formula, symmetry, system, method, remark, result
Mo4 S1 Te7, No. 156, "Sn dopant on a Mo site (SnMo) (site 2 of 4), substituted fraction x = 1/12", rev-vdW-DF2, -, energy of substitution 2.5 eV
Ni3 Te8 V1, No. 12, "2D sheet, 2-layer slab", r2SCAN+rVV10, -, work function Φ 4.9 eV
Cd3 Pd1, No. 221, -, vdW-DF-cx, doubtful, "near-Fermi-level density of states (DOS, window half-width ≈ 0.2 eV) 0.299 states/eV per atom"
Ge1 O4 Sn1, No. 65, "neutral vacant Ge site (VGe), 24-atom supercell", DFT-PBE, -, computed largest energy gap near the Fermi level 1.488 eV; computed HOMO-LUMO gap 0.000 eV